DFT results

| compound | space group | theory | reflectance at 450 nm [%] | reflectance at 550 nm [%] | reflectance at 633 nm [%] | reflectance at 650 nm [%] |
|---|---|---|---|---|---|---|
| CaLaGa4 | Immm, no. 71 | r2SCAN | 46 | 45 | 50 | 52 |
| Ni6Zn5Ga | P2/m, no. 10 | r2SCAN | 42 | 56 | 63 | 63 |
| Sr2Pt3 | Cmce, no. 64 | r2SCAN | 44 | 45 | 43 | 43 |
| La2Rh3IrSi4 | P-4m2, no. 115 | r2SCAN | 44 | 44 | 50 | 50 |
| Y3GeO2 | Immm, no. 71 | r2SCAN | 33 | 32 | 35 | 35 |
| TiPd5Sn | P4/mmm, no. 123 | r2SCAN | 62 | 68 | 69 | 69 |
| antiperovskite Ni3CuN | - | r2SCAN | 34 | 34 | 42 | 45 |
| Sc3Pt4In4 | Immm, no. 71 | r2SCAN | 47 | 57 | 61 | 62 |